| Crystal | Case | Method | Remark | Out-of-plane electric field in the film (negative if it opposes the polarization) [MV/cm] |
|---|---|---|---|---|
| parallel-plate capacitor of wurtzite-type Al₀.₆₇Sc₀.₃₃N(0001) with both Mo(110) plates grounded | 8 cation planes thick, ordered alloy with zigzag chains of the rarer cation, bcc Mo strained to fit the film, single domain, with Si in place of all the outermost cations at its top interface, polarized away from the top interface | r2SCAN+rVV10 | not checked against measurements; an interface reacted | 3.0 |
| short-circuited Cr(001)/PbZr₀.₅Ti₀.₅O₃(001)/Cr(001) capacitor with a tetragonal P4mm film | 16 cation planes thick, ending in (Zr,Ti)O2 below and PbO above, ordered alloy, bcc Cr strained to fit the film, abrupt single-domain model, polarized away from the top interface | PBEsol on r2SCAN+rVV10 geometries | not checked against measurements; sensitive to spin; carriers spilled into the film in r2SCAN+rVV10, so barriers and fields reflect a pinned band edge, not the interface | -0.8 |
| short-circuited Rh(111)/Hf₀.₅Zr₀.₅O₂(111)/Rh(111) capacitor with the film in the ferroelectric Pca2_1 phase | 6 cation planes thick, ordered alloy, fcc Rh strained to fit the film, abrupt single-domain model, polarization counted from cubic fluorite, with 1/2 O added for each outermost cation at its top interface, polarized away from the top interface | PBEsol on r2SCAN+rVV10 geometries | not checked against measurements | -2.5 |
| t-PbZr₀.₅Ti₀.₅O₃(001) (space group P4mm) between TiN(001) electrodes in short circuit | 17 cation planes thick, ending in PbO, ordered alloy, rock-salt TiN strained to fit the film, abrupt single-domain model | LDA on r2SCAN+rVV10 geometries | not checked against measurements; the electrode is strained by up to 5.5%; sensitive to spin; a band edge is near the Fermi level in r2SCAN+rVV10, so carriers may spill into the film | 1.1 |
| zero-bias MIM junction of FE Hf₀.₅Zr₀.₅O₂(111) (Pca2_1) with Ru(0001) on both sides | 6 cation planes thick, ordered alloy, hcp Ru strained to fit the film, abrupt single-domain model, polarization counted from cubic fluorite, with Sn in place of all the outermost cations at its top interface, polarized toward the top interface | RPBE on r2SCAN+rVV10 geometries | not checked against measurements | 2.1 |
| short-circuited Ir(111)/Hf₀.₅Zr₀.₅O₂(111)/Ir(111) capacitor with the film in the ferroelectric Pca2_1 phase | 6 cation planes thick, ordered alloy, fcc Ir strained to fit the film, abrupt single-domain model, polarization counted from cubic fluorite, with 1/2 N added for each outermost cation at its top interface, polarized away from the top interface | LDA on r2SCAN+rVV10 geometries | not checked against measurements | -3.1 |
| short-circuited TiN(111)/Hf₀.₅Zr₀.₅O₂(001)/TiN(111) capacitor with a polar Pca2_1 film and Ti-terminated electrodes | 8 cation planes thick, ordered alloy, rock-salt TiN strained to fit the film, abrupt single-domain model, polarization counted from cubic fluorite, with V in place of all the outermost cations and 1/2 O added for each outermost cation at its top interface, polarized away from the top interface | PBEsol on r2SCAN+rVV10 geometries | not checked against measurements; some inner layers became distorted; sensitive to spin | -8.3 |
| zero-bias MIM junction of FE Hf₀.₅Zr₀.₅O₂(001) (Pca2_1) with Mo(110) on both sides | 8 cation planes thick, ordered, bcc Mo electrode strained to the film, abrupt single-domain, cubic fluorite reference for P, outermost cation plane at the top interface fully replaced by V, 1/2 O excess per outermost cation there, P oriented away from the top interface | RPBE on r2SCAN+rVV10 geometries | not checked against measurements; sensitive to spin | -3.9 |
| zero-bias MIM junction of FE HfO₂(001) (Pca2_1) with W(110) on both sides | 10 cation layers thick, bcc W strained to match the film, single domain with abrupt interfaces, polarization relative to cubic fluorite | RPBE on r2SCAN+rVV10 geometries | not checked against measurements | 2.0 |
| polar orthorhombic Hf₀.₅Zr₀.₅O₂(001) thin film (space group Pca2_1) with silicon-terminated CoSi₂(001) top and bottom electrodes shorted together | ordered alloy slab spanning 12 cation planes, fluorite-phase CoSi₂ constrained to the film's in-plane lattice, one domain, abrupt interfaces, polarization defined against cubic fluorite | PBEsol on r2SCAN+rVV10 geometries | not checked against measurements; the electrode is strained by up to 5.1% | 0.1 |
| short-circuited TiN(111)/ZrO₂(001)/TiN(111) capacitor with a polar Pca2_1 film and Ti-terminated electrodes | 8 cation planes thick, rock-salt TiN strained to fit the film, abrupt single-domain model, polarization counted from cubic fluorite, with 1/2 H added for each outermost cation at its top interface, polarized toward the top interface | RPBE on r2SCAN+rVV10 geometries | not checked against measurements | -1.4 |
| short-circuited IrAl(001)/wz-Zn₀.₆₇Mg₀.₃₃O(0001)/IrAl(001) heterostructure with each electrode terminated by its Al plane | 8 cation layers, chemically ordered alloy with zigzag chains of the minority cation, CsCl-structured IrAl strained to fit the film, single ferroelectric domain | RPBE on r2SCAN+rVV10 geometries | not checked against measurements; the electrode is strained by up to 6.2%; an interface reacted; a band edge is near the Fermi level in r2SCAN+rVV10, so carriers may spill into the film | 3.2 |
| shorted capacitor of wurtzite Al0.67Sc0.33N (0001) on Pt(111) and under Hf-ended HfN(111) | 8 cation planes thick, ordered alloy with zigzag chains of the rarer cation, fcc Pt and rock-salt HfN strained to fit the film, abrupt single-domain model, polarized away from the top interface | PBEsol on r2SCAN+rVV10 geometries | not checked against measurements | 7.0 |
| a shorted capacitor of polar (Pca21) Hf0.5Zr0.5O2 (001) between W(110) electrodes | 8 cation planes thick, ordered alloy, bcc W strained to fit the film, abrupt single-domain model, polarization counted from cubic fluorite, with Nb in place of the metal of the electrode's first plane at its top interface, polarized toward the top interface | RPBE on r2SCAN+rVV10 geometries | not checked against measurements | -1.2 |
| short-circuited WN(0001)/Al₀.₈₆Sc₀.₁₄N(0001)/WN(0001) capacitor with a wurtzite film and W-terminated electrodes | 8-cation-layer monodomain film, minority cations ordered in zigzag chains, sharp interfaces, NiAs-structure WN electrodes strained to the film lattice | RPBE on r2SCAN+rVV10 geometries | not checked against measurements | 4.2 |